Simulation summary

Compound & Symmetry & Case & Functional & Remark & Relative energy vs. the Pmm2 ordering with 50% heteroatomic pairs [meV per atom] \\
\hline
TiCo$_{2}$CuAlGa & Pmm2, orthorhombic & 0% unlike-species pairs, Pmm2 ordering & DFT-LDA & doubtful: it includes the strain energy of another functional's geometry & -2.422 \\